Computed values

a free-standing (001) film of 2 cation layers cut from polar orthorhombic (Pca21) Hf0.5Zr0.5O2, polar axis c, Hf and Zr in alternate planes, with 1 × (F⁻ added on the positive face and O replaced by F on the negative face) per 26 Å² cell / PBEsol on r²SCAN+rVV10 geometries (remark: not checked against measurements; it may have no barrier to the lower form; rough, as the bare film leaves this phase; only metastable) / energy of reaction of HF with the clean slab to give surface charges and H2O, per charge pair (negative if downhill): -1.408 eV
gaseous Mg(SH)⁻, singlet, anion of: (sulfanyl)magnesium / ωB97X-D3(BJ) / internuclear separation R(Mg–S): 2.470 Å
single Mo atom on suspended monolayer h-BN with a six-atom nanopore (one ring missing), 6 rim atoms each saturated by one H / HSE06+rVV10 on r²SCAN+rVV10 geometries (remark: not checked against measurements; the top is a crossing of two electronic states; a trap on the path costs more to leave; assumes that the spin changes freely) / trans-sheet penetration energy barrier measured from the as-landed position: 0.80 eV
the aqueous reaction Si(CH3)(OSiH3)3 + H2O → CH4 + Si(OH)(OSiH3)3, undissociated molecules at 1 mol/L in pure water, no explicit solvent / DLPNO-CCSD(T)/CBS//B3LYP-D4 plus ωB97M-V/SMD solvation (remark: checked against only a few measurements) / Gibbs free energy of reaction at 25 °C: -96.8 kJ/mol
gas-phase ion-pair formation e⁻ + Si(tBu)Cl2 → SiCl2⁻ + tBu⁺ + e⁻ / r²SCAN-D4//ωB97X-D3(BJ) (remark: not checked against measurements) / 0 K thermochemical threshold energy: 7.13 eV
elementary step SiH2Cl* → SiH2* + Cl* on the Ru/Si-terminated (110) surface of RuSi in the CsCl structure type / RPBE//rev-vdW-DF2 (remark: not checked against measurements) / reaction energy with each species adsorbed separately: 0.80 eV
gaseous Ga(CH2SiMe3)Cl2, name: dichloro(trimethylsilylmethyl)gallium / ωB97M-V without VV10//ωB97X-D3(BJ) (remark: not checked against measurements) / mean static electronic polarizability ⟨α⟩: 19.3 Å³
amorphous Si3N4 with 4.3 NH2 and 4.3 NH per 100 Å² of surface, reaction NH2* + triazole → C2H2N3* + NH3 (triazole = 1,2,4-triazole), 1.16 nm² of surface per supercell / ωB97M-V//r²SCAN+rVV10 (remark: not checked against measurements; its edge-sharing tetrahedra may be unusually reactive; one patch of a glass that a learned potential made; the slab has a lower form) / energy of the adsorbed products relative to the separated reactants: -0.81 eV / overall reaction energy, separated reactants to separated products: -0.33 eV / reaction energy for desorption of the gaseous product: 0.48 eV
two-atom system of uncharged N and Te in free space, energies in the center-of-mass system, classical scattering by the repulsive branch of the lowest state identified / scalar-relativistic LDA (remark: not checked against measurements) / diffusion cross-section Q⁽¹⁾ at E = 100 eV: 3.05 Å² / diffusion cross-section Q⁽¹⁾ at E = 300 eV: 1.76 Å² / diffusion cross-section Q⁽¹⁾ at E = 1000 eV: 0.852 Å² / diffusion cross-section Q⁽¹⁾ at E = 3000 eV: 0.378 Å²
one gallium atom on an unsupported 1H-MoSe2 monolayer with a pair of selenium vacancies stacked directly above one another in the two faces, relaxed adsorption geometry / r²SCAN+rVV10 (remark: this method missed its lab check) / distance of the atom from the monolayer mid-plane: 2.67 Å
amorphous In-Ga oxide (In:Ga = 1:2), Ga atom (bonded to 5 O; to 4 O without the defect; 2.50 Å from the defect) at interstitial H (charge -1; as a hydroxyl; nearest metals Ga at 2.5 Å, In at 2.6 Å, Ga at 2.6 Å, In at 2.8 Å and Ga at 2.9 Å) / DFT-r2SCAN (remark: not checked against measurements; a learned potential made the glass; metals trap two of the electrons, and in HSE06 such forms are almost never as stable as charge +1; includes a lasting rearrangement of the glass; without the cell's charged background, about 0.2 eV higher per unit of positive charge; with the core hole its sign may differ) / initial-state chemical shift of the Ga 1s binding energy from its mean in the defect-free film: 0.15 eV / change in the atom's initial-state Ga 1s binding energy on introducing the defect: -0.18 eV
gas-phase reaction TiMe3 → TiMe2 + Me / CCSD(T)//PBE0-D3(BJ) / bond dissociation enthalpy at 298 K: 277.3 kJ/mol
methylated a-SiO2 slab modeling SiOCH, bearing 2.8 Si-CH3 groups and 1.4 OH groups per nm², reaction C5H9O2* + H2 → tBuCOOH + H* at a full inhibitor layer of pivalic acid (bound by tBuCOOH + OH* → C5H9O2* + H2O; 0.7 per nm²), 1.45 nm² of surface per supercell / r²SCAN+rVV10 (remark: this method missed its lab check on layers' densities and losses; one patch of a glass that a learned potential made; the slab may have a lower form) / ΔE‡ (from the adsorbed state): 1.74 eV / ETS − E(separated reactants): 1.66 eV / energy of the adsorbed products relative to the separated reactants: 0.82 eV / overall reaction energy, separated reactants to separated products: 1.22 eV / reaction energy for desorption of the gaseous product: 0.40 eV
bare ruthenium(0001), reaction [C6H6N]* + Hf(MeCp)2Me(OMe) → Me* + [C6H6N]Hf(MeCp)2(OMe)* (Hf(MeCp)2Me(OMe) = methoxo(methyl)bis(methylcyclopentadienyl)hafnium) at a full inhibitor layer of aniline (bound by aniline → C6H6N* + ½ H2; 1.9 per nm²), 1.57 nm² of surface per supercell / r²SCAN+rVV10 (remark: not checked against measurements) / ETS − E(separated reactants): -0.46 eV / ΔE‡ (from the adsorbed state): 0.65 eV / energy of the adsorbed products relative to the separated reactants: -1.65 eV
In2O3 in the amorphous phase, O atom (bonded to 4 In; to 3 In without the defect; 2.96 Å from the defect) at an O vacancy holding one H (charge -1; as H on metal; the missing O was bonded to 3 In; nearest metals In at 2.1 Å, In at 2.4 Å, In at 2.5 Å, In at 3.2 Å and In at 3.6 Å) / DFT-r2SCAN (remark: not checked against measurements; a learned potential made the glass; it may ionize in a larger cell; metals trap two of the electrons, and in HSE06 such forms are almost never as stable as charge +1; includes a lasting rearrangement of the glass; without the cell's charged background, about 0.2 eV higher per unit of positive charge; with the core hole its sign may differ) / initial-state chemical shift of the O 1s binding energy from its mean in the defect-free film: 0.48 eV / change in the atom's initial-state O 1s binding energy on introducing the defect: -0.29 eV
gas-phase reaction GaBr3 + H2O → GaBr2(OH) + HBr / ωB97M(2)//PBE0-D3(BJ) (remark: not checked against measurements) / ΔH(298 K) of reaction: 60.6 kJ/mol
RhF(NH2) + F⁻ channel of DEA to gaseous RhF2(NH2) / CCSD(T)//ωB97X-D3(BJ) (remark: not checked against measurements; a ground state's spin is unsure) / 0 K thermochemical threshold energy: 0.17 eV
amorphous InGaZnO_x (In/Ga/Zn molar ratio 1/3/6), Ga atom (with a share of the trapped electrons; neighbours O at 1.82, 1.87 and 1.93 Å; nearest metal Ga at 2.34 Å; 4.9 Å from the defect) at interstitial H (charge -1; as a hydroxyl; nearest metals Ga at 2.4 Å, Zn at 2.5 Å, Zn at 2.6 Å, Zn at 2.7 Å and Ga at 2.9 Å) / LAK on r²SCAN geometries (remark: such values missed their lab check; a learned potential made the glass; metals trap two of the electrons, and in HSE06 such forms are almost never as stable as charge +1; includes a lasting rearrangement of the glass; the sign means little, as η is near 1) / ⁷¹Ga NMR quadrupolar coupling parameter C_Q: -20.1 MHz / quadrupolar asymmetry parameter ηQ: 0.86
stepwise complex formation reaction [FeF(H2O)5]²⁺ + F⁻ ⇌ [FeF2(H2O)4]⁺ + H2O in aqueous medium / LC-ωPBE-D3(BJ)/SMD//B3LYP-D4 with no outer waters (remark: the same calculation in ωB97M-V/SMD missed its lab check; the method's mean absolute error on like measurements is 8.8 log units) / log₁₀ K_bind (25 °C): 22.0
gaseous CBrI3⁺, doublet, rearranged, cation of: bromotriiodomethane / ωB97X-D3(BJ) / lowest Hirshfeld spin population on a single I atom: 0.00 / highest iodine atomic spin population (Hirshfeld): 0.49
aluminum (Fm-3m, #225), free-standing 2.11 nm diameter [100] nanowire, 88 atoms/cell / RPBE on rescaled r²SCAN geometries / g(EF), electronic density of states per atom at the Fermi level: 0.376 states/(eV atom)
IGZO (P2/m, #10), O_{i}–O_{i} center, Ga and Zn ordered in rows, charge -2, C1 symmetry, local vibrational mode: the highest of 2, mainly a stretch of O-O / PBEsol at r²SCAN's lattice (remark: its lab check passed, but had no case like this; the structure may be metastable in r2SCAN; may depend on the cell's size and k-points) / harm. freq.: 887 cm⁻¹
the gas-phase protolysis Rh(CH2CHCH2)3 + (CH3)3CNH2 → Rh((CH3)3CNH)(CH2CHCH2)2 + CH3CHCH2 / r²SCAN-D4//ωB97X-D3(BJ) (remark: the same calculation in ωB97M-V missed its lab check on transition metals' reaction enthalpies) / molar reaction enthalpy ΔrH at T = 298 K: 71.2 kJ/mol
polar orthorhombic (Pca21) ZrO2 with La on 6.25% of the cation sites, compensating vacancies on 1.56% of the O sites and uncompensated vacancies on 1.56% of the O sites, stress-free, one quasi-random Zr30La2O62 cell, uniform polarization reversal with oxygen crossing the cation planes, through Pbcm / r²SCAN+rVV10 (remark: not checked against measurements; an electronic state is unsure; a structure wasn't relaxed in its final electronic state; sensitive to the k-mesh or electronic state) / energy barrier for polarization reversal: 104.8 meV per formula unit / energy of the switched state referenced to the as-built state, dopants staying on the same sites: -0.1 meV per formula unit
gas-phase reaction PbBr3 → PbBr2 + Br / CCSD(T)//PBE0-D3(BJ) / bond dissociation enthalpy at 298 K: 69.6 kJ/mol
Si–N bond cleavage in Si(NH2)F2-NHSiH3 (silicon nitride cluster model) via acid hydrolysis with aqueous H3O⁺, 3 extra explicit H2O, [etchant] = 1 M, associative pathway / DLPNO-CCSD(T)/CBS//B3LYP-D4 plus ωB97M-V/SMD solvation (remark: this method missed its lab check; the change with temperature is unreliable; probably overstates the barrier, as another protonated group would leave first; ωB97M-V's Si-N barriers are far below those from measured etch rates) / log₁₀(k_TST/s⁻¹) per bond (80 °C, [etchant] = 1 M): 6.3 / log₁₀(k_TST/s⁻¹) per bond (160 °C, [etchant] = 1 M): 6.0
LuAu4 (I4/m), r2SCAN structure / PBEsol + Boltzmann transport with a constant mean free path (remark: not checked against measurements) / orbital MR (B ⊥ I, Bλ = 100 T nm, three-axis average): 1.1 % / orbital MR (B ⊥ I, Bλ = 1000 T nm, three-axis average): 33 % / three-axis-averaged longitudinal orbital magnetoresistance at Bλ = 100 T·nm: 0.78 % / three-axis-averaged longitudinal orbital magnetoresistance at Bλ = 1000 T·nm: 20 %
hydroxylated wurtzite ZnO(0001), with 5.6 bridging OH per nm², reaction SiMe3(NMe2) → SiMe3* + NMe2* (SiMe3(NMe2) = (dimethylamino)trimethylsilane), 1.08 nm² cell / HSE06-D3(BJ)//r²SCAN+rVV10 (remark: r2SCAN+rVV10 missed its lab check on barriers; includes a rearrangement of the surface; the polar slab has an unscreened field; the saddle may be that of another motion) / ΔE‡ (from the adsorbed state): 0.56 eV
butanal adsorbed on hydroxylated anatase TiO2(001), with 4.7 terminal OH per nm², intact molecule, surface coverage 0.78 nm^-2 / HSE06-D3//r²SCAN+rVV10 (remark: not checked against measurements; the real surface's reconstruction is left out; at best metastable, as a reacted form is lower in r2SCAN+rVV10; a bond of the surface opens) / adsorption energy (negative if bound): -0.83 eV
WF6 adsorbed on the hydroxylated monoclinic ZrO2 (-111) surface (4.5 bridging OH/nm²), intact molecule, surface coverage 0.75 nm^-2 / RPA+rSE@PBEsol//r²SCAN+rVV10 (remark: not checked against measurements; a bond of the surface opens) / adsorption energy (negative if bound): -2.47 eV
H impurity at an interstitial site in the Σ75 asymmetric GB of fcc Cu, θ = 52.2°, (3 -4 0)/(2 -11 10), number 137 of 151 candidate sites, most stable first, ranked by a machine-learned force field, solute areal density 1.04 nm⁻² / DFT-PBEsol (remark: not checked against measurements) / segregation energy relative to the most stable bulk Cu site (negative = bound): 0.24 eV
P42/nmc-phase Hf0.5Zr0.5O2 whose cation sites are 6.25% Ba and whose O sites are 3.12% vacant, the vacancies compensating the dopant, εxx = εyy = +2% referred to the polar phase's (001) plane, this phase's own lowest-energy orientation, one SQS realization, Hf15Zr15Ba2O62 / r²SCAN+rVV10 (remark: this method missed its lab check; the tetragonal cell is distorted, and is tetragonal only on average) / direction-averaged clamped-strain static permittivity: 29.9 / strain-clamped static relative permittivity normal to the film, fourfold axis perpendicular to the film normal: 34.2 / smallest eigenvalue of the static εr tensor at zero strain change: 23.2 / intermediate principal value of the clamped static dielectric tensor: 31.1 / highest principal static relative permittivity at constant strain: 35.4